Computed values

BP:Sn (F-43m, N_Sn = 6.7×10²⁰ cm⁻³, 1.56% of B sites), periodic array of neutral dopants, at the undoped r2SCAN lattice, no spin-orbit coupling
functional: TASK on r2SCAN geometries
remark: not checked against measurements
number of free electrons per dopant: 1

Ni(tmeda)Cl2 adsorbed on Al-terminated Ni2Al3(10-11), tmeda: tetramethylethylenediamine
functional: rev-vdW-DF2
remark: this method missed its lab check on binding energies
harmonic free energy of adsorption at 10 Pa (200 °C): -3.57 eV
harmonic free energy of adsorption at 10 Pa (300 °C): -3.29 eV
harmonic free energy of adsorption at 10 Pa (400 °C): -3.02 eV

Hf(N(CH3)2)4 adsorbed on Si-terminated HfSi(210) (axes b < c < a)
functional: rev-vdW-DF2
longest C-N bond length within the adsorbate: 1.49 Å

amorphous Al2O3 on amorphous In3GaZn2O8, O atom (bonded to 1 H at 0.97 Å and 3 Al at 1.91 to 1.99 Å; bonded to the added H; 4.6 Å into the amorphous Al2O3 from the interface) at interstitial H (charge +1; 3.6 Å into the amorphous Al2O3 from the interface) in a stack
functional: HSE06 ΔSCF
remark: atoms' shifts narrowly missed their lab check; one small model of the interface; includes a wider rearrangement of the stack
core-level O 1s binding-energy shift (relative to the mean line inside the amorphous Al2O3 without the defect): 2.32 eV

amorphous In-Ga mixed oxide with a molar In-to-Ga ratio of 3:1, O atom (bonded to 2 In and 1 Ga; 3.60 Å from the defect) at an O vacancy (charge 0; the missing O was bonded to 3 In; nearest metals In at 1.6 Å, In at 1.8 Å, In at 2.3 Å, Ga at 3.6 Å and In at 3.8 Å)
functional: r²SCAN
remark: such values missed their lab check; a learned potential made the glass
quadrupole coupling C_Q of ¹⁷O: 4.16 MHz
field-gradient asymmetry η: 0.51

amorphous In-Ga oxide (In:Ga = 2:1), O atom (of a hydroxyl; neighbours In at 2.15 Å (which has 6 O), In at 2.16 Å (6 O); H at 0.969 Å; 0.97 Å from the defect) at interstitial H (charge +1; as a hydroxyl; nearest metals In at 2.5 Å, In at 2.6 Å, In at 2.8 Å, Ga at 2.9 Å and In at 3.0 Å), 1 eV broadening, energy scale calibrated to ZnO's measured peak
functional: LAK with a full core hole on r2SCAN geometries
remark: not checked against measurements; a learned potential made the glass; includes a lasting rearrangement of the glass
peak cross-section of the O K-edge absorption (1st of 3 peaks): 1.35 Mb
peak cross-section of the O K-edge absorption (2nd of 3 peaks): 0.67 Mb
peak cross-section of the O K-edge absorption (3rd of 3 peaks): 0.45 Mb

a free-standing (101) film of 10 cation layers cut from polar orthorhombic (Pca21) HfO2, polar axis c, bare
functional: r2SCAN+rVV10
remark: not checked against measurements; it may have no barrier to the lower form; only metastable
effective coordination number in cation layer 1 (counted from the polarization's positive face): 5.3

TiN (Fm-3m), one P atom captured by the Ti monovacancy, P next to 3 N
functional: RPBE on rescaled r2SCAN geometries
remark: not checked against measurements; the small cell strains the interstitial, raising its energy
binding energy of interstitial P to the vacancy (positive if they attract, without zero-point energy): 4.88 eV
binding energy of interstitial P to the vacancy (positive if they attract, with zero-point energy from r2SCAN): 4.90 eV

amorphous In-Zn oxide (In:Zn = 1:3), O atom (bonded to 1 In and 3 Zn; 3.54 Å from the defect) at interstitial H (charge +1; as a hydroxyl; nearest metals Zn at 2.3 Å, In at 2.5 Å, In at 2.5 Å, In at 2.7 Å and In at 2.8 Å)
functional: HSE06 on r2SCAN geometries
remark: such values missed their lab check; a learned potential made the glass
quadrupole coupling C_Q of ¹⁷O: -2.19 MHz

an O vacancy with added N near the interface of amorphous Al2O3 on β-Ga2O3(-201), 0.7 Å into the amorphous Al2O3 from interface 2
functional: TASK
remark: one site in one model; a metastable level in HSE06; the glass itself may hold the carrier; the same calculation in HSE06 missed its lab check
transition level above valence band of β-Ga2O3 (+2/+1): 0.73 eV

Pd2Si (P-62m), Fe2P-type structure, in tension along [2-1-10], other stresses relaxed
functional: r²SCAN
strain energy (at 1% tensile strain): 0.4 meV/atom
strain energy (at 2.5% tensile strain): 2.5 meV/atom
strain energy (at 5% tensile strain): 8.9 meV/atom
strain energy (at 7.5% tensile strain): 18.2 meV/atom
strain energy (at 10% tensile strain): 29.4 meV/atom
strain energy (at 12.5% tensile strain): 42.5 meV/atom

OH-terminated α-cristobalite SiO2(101) with 4.9 single Si-OH groups per nm², loss peak (mostly the O-H stretch of weakly hydrogen-bonded OH bonded to Si; the higher in wavenumber of 2 such) in the infrared difference spectrum (after less before, reacting groups only, field normal to the surface, 20 cm-1 line width) of the step O-H* + SiPh(OMe)3 → O-SiPh(OMe)2* + MeOH, 1.6 nm² cell
functional: r2SCAN+rVV10
remark: not checked against measurements; the product may have lower forms
infrared intensity lost (per cell, as that of one line of the same height): 12 km/mol

diamond cubic Si, nearest-neighbor C_Si–Cr_i pair, net spin 5 μB at charge +1 and 4 μB at charge 0, in a metastable form at charge 0
functional: r²SCAN
remark: the pair isn't bound at some charges; such values missed their lab check
relaxation energy (charge +1, from the geometry of charge 0): 0.10 eV
Huang Rhys factor (charge +1, from the geometry of charge 0): 3.9
effective phonon energy (charge +1, along the +1/0 configuration coordinate): 25 meV
relaxation energy (charge 0, from the geometry of charge +1): 0.08 eV
Huang Rhys factor (charge 0, from the geometry of charge +1): 3.2
effective phonon energy (charge 0, along the +1/0 configuration coordinate): 25 meV

non-crystalline In–Ga–Zn oxide with [In]:[Ga]:[Zn] = 1:3:6, Ga atom (bonded to 4 O; 3.16 Å from the defect) at interstitial H (charge -1; as H on metal; nearest metals In at 1.8 Å, Zn at 1.9 Å, Zn at 2.5 Å, Zn at 3.0 Å and Zn at 3.0 Å)
functional: r²SCAN
remark: not checked against measurements; a learned potential made the glass; usually not the lowest form at this charge; without the cell's charged background, about 0.2 eV higher per unit of positive charge; with the core hole its sign may differ
initial-state Ga 1s binding-energy shift (relative to its element's mean in the defect-free film): -0.17 eV
initial-state Ga 1s binding-energy shift (relative to the same atom without the defect): -0.08 eV

N on O's site near the interface of amorphous Al2O3 on amorphous InGa3Zn2O8, 1.8 Å into the amorphous Al2O3 from interface 1, at a site bonded to 2 Al + 1 Ga
functional: TASK
remark: one site in one model; the glass itself may hold the carrier; the same calculation in HSE06 missed its lab check
transition level above valence band of amorphous InGa3Zn2O8 (+1/0): 0.58 eV

slab model of the antipolar orthorhombic Pbca Hf0.5Zr0.5O2 (211) surface (free-standing, 5 cation layers), indexed on a 10.0 × 5.2 × 5.1 Å cell, Hf and Zr in alternate planes, at +1.5% biaxial strain, bare
functional: one-shot HSE06 on r2SCAN+rVV10 orbitals and geometries
remark: not checked against measurements; it may have no barrier to the lower form; only metastable; the k-mesh can miss a band edge
electron affinity (from the bulk band edge, face with the higher vacuum level): 2.51 eV
electron affinity (from the bulk band edge, face with the lower vacuum level): 2.46 eV

[Sn(H3SiO4)(OH)4(H2O)]− in water, octahedral, singlet, ligand bound by 1 O, protonated at O ×3; ligand, in any protonation state: silicate
functional: B3LYP-D4/C-PCM with no outer waters
bond length from Sn to the ligand's O: 2.075 Å
shortest bond length from Sn to hydroxide: 2.039 Å
longest bond length from Sn to hydroxide: 2.070 Å
bond length from Sn to water: 2.342 Å

single F-for-O substitution in an amorphous oxide with cation composition In:Ga:Zn = 1:4:1, at an O site originally bonded to Ga at 1.82 Å, Ga at 1.83 Å, Zn at 2.02 Å
functional: HSE06
remark: a learned potential made the glass; not checked against measurements; one site in one model; one of its charges may have a lower form; the ion has left its site, so it's more like an interstitial near a neutral vacancy; it settled at another place or with other bonds; includes a lasting rearrangement of the glass
transition level below conduction band (+1/-1): -0.52 eV

La2O3(0001) (hexagonal, hydroxylated, 10.0 OH/nm²), adsorbed product of the step OH* + aniline → NHPh* + H2O, coverage 0.83 per nm²
functional: r2SCAN on r2SCAN+rVV10 geometries
remark: one of several forms of this termination; the surface is metastable, as it has a lower form; the product may have lower forms
shift of the vacuum level by the adsorbate (relative to the adsorbate-free surface): 0.39 eV

polar orthorhombic (Pca21) ZrO2 with La on 6.25% of the cation sites and compensating vacancies on 1.56% of the O sites, (001) film at +1% biaxial strain, one quasi-random Zr30La2O63 cell, lowest unconstrained path found for polarization reversal in 32 formula units
functional: HSE06 on r2SCAN+rVV10 geometries
remark: not checked against measurements
switching barrier: 8.9 meV per formula unit

Ti2CN (I41/amd), Mn on C's site, an ordered alloy
functional: RPBE on r2SCAN geometries
remark: not checked against measurements
solution energy (against bulk Mn and diamond): 5.52 eV

bcc Mo Σ5 (001) twist grain boundary containing Bi, substituting for Mo 0.4 Å from the boundary plane, one solute atom per 0.99 nm²
functional: r²SCAN
remark: this method missed its lab check
segregation energy from a substitutional site in bulk Mo (negative if bound): -1.14 eV

Ga3≡N• dangling bond near the HfO2/GaN(0001) interface, 1.2 Å into the GaN from interface 2, the N face, (000-1), of GaN against HfO2, total charge 0, reaction: N• + H2 → N-H + H
functional: r2SCAN + transition-state theory with a kT/h prefactor
remark: one path at one site in one model; the released atom ends up bonded, not free; not checked against measurements
log10 of the zero-point-corrected forward rate per second (at 125 °C): 10.9
log10 of the zero-point-corrected forward rate per second (at 400 °C): 12.0

bare Si0.5Ge0.5(100) with buckled dimers (p(2×2)), etch step ClF3(g) → ClF (near the surface, with no covalent bond to it) + F (on 1 Ge) + F (on 1 Si) (ClF3 breaking its Cl-F bond), 1.22 nm² cell
functional: r2SCAN+rVV10
remark: not checked against measurements; a lower product lies off this path; one random arrangement of the alloy
reaction energy (from the separated reactants to the product): -6.75 eV

N dangling bond back-bonded to two Si with H added, near the interface of Si3N4 with the polar faces of GaN, 2.5 Å into the amorphous Si3N4 from interface 2, the N face, (000-1), of GaN against Si3N4
functional: HSE06
remark: one site in one model; a lower structure may be missing; not checked against measurements
passivation reaction energy (negative if exothermic) exchanging atoms with H2 molecules (Fermi level at mid-gap of GaN): -1.62 eV

reactant complex of the gas-phase ligand exchange Sc(N(CH3)2)3 + Si2H6 → ScH(N(CH3)2)2 + CH3N(CH3)SiH2SiH3, singlet
functional: r2SCAN-D4//ωB97X-D3(BJ)
remark: not checked against measurements
enthalpy at 298 K relative to the separated reactants: -40.1 kJ/mol

gaseous Mo(O)H, name: hydridooxomolybdenum
functional: G0W0@ωB97X-D3(BJ)//ωB97X-D3(BJ)
remark: not checked against measurements
binding energy of occupied level 7 (counted from the highest, with levels of like energy grouped): 13.2 eV
binding energy of occupied level 8 (counted from the highest, with levels of like energy grouped): 13.5 eV
binding energy of occupied level 9 (counted from the highest, with levels of like energy grouped): 13.7 eV
binding energy of occupied level 10 (counted from the highest, with levels of like energy grouped): 27.9 eV

gas-phase ligand-exchange reaction ScBr3 + GeH4 → ScHBr2 + GeH3Br
functional: collision-limit rate theory on ωB97M-V//ωB97X-D3(BJ)
remark: not checked against measurements; no saddle was found, and the real rate may be far lower
log10 of an upper bound on the rate constant in cm³ molecule⁻¹ s⁻¹ (100 °C, high-pressure limit): -27.8
log10 of an upper bound on the rate constant in cm³ molecule⁻¹ s⁻¹ (200 °C, high-pressure limit): -23.5
log10 of an upper bound on the rate constant in cm³ molecule⁻¹ s⁻¹ (300 °C, high-pressure limit): -20.6
log10 of an upper bound on the rate constant in cm³ molecule⁻¹ s⁻¹ (400 °C, high-pressure limit): -18.6

Pd(111) with 1.0 F/nm² on the terrace, etch step *PdF + *F → PdF2(g) (the Pd is an adatom, and takes F from the terrace), 1.05 nm² cell
functional: r2SCAN+rVV10
remark: r2SCAN+rVV10's magnetism here may be an artefact; the open-shell product is less sure
zero-point correction to the reaction energy (to the separated products): -0.01 eV

HfF4(-111) facet, reaction Hf(Me2amd)2* + F* + H(Me2amd)(g) → Hf(Me2amd)3* + HF(g) (Me2amd = N,N'-dimethylacetamidinate) at a top Hf atom (originally bonded to 6 F), 1.78 nm² cell
functional: rev-vdW-DF2//r2SCAN+rVV10
remark: not checked against measurements; a state may be metastable
reaction energy of the ligand's uptake: 1.24 eV

InGaZnO4 (P2/m), nearest-neighbor Li_Zn–Zn_Ga pair, Ga and Zn ordered in rows, charge +1, spin 3/2, about C1 symmetry, nucleus: Li with 5 O at 1.91 to 2.31 Å, part of the defect, 1.97 Å from the atom with the most spin
functional: HSE06
isotropic ⁷Li hyperfine coupling a: -2.20 MHz
axial ⁷Li hyperfine coupling b (A∥ = a + 2b): 1.04 MHz
quadrupole coupling eQVzz/h of ⁷Li: 0.13 MHz
net spin on the atom (in its Voronoi cell): -0.009 electrons
net s spin on the atom (in its PAW sphere): -0.001 electrons
net p spin on the atom (in its PAW sphere): -0.002 electrons

ZrB2 (P6/mmm), vacancy-assisted lanthanum migration, on Zr's site, paired with a vacancy of Zr, rich limits set by the pure elements or spontaneous vacancies, ignoring other compounds
functional: r²SCAN
remark: this method missed its lab check; may not be converged with the cell's size; diffusion in real samples may be far faster
activation energy of diffusion with equilibrium vacancies (Zr-rich): 11.00 eV
activation energy of diffusion with equilibrium vacancies (B-rich): 7.80 eV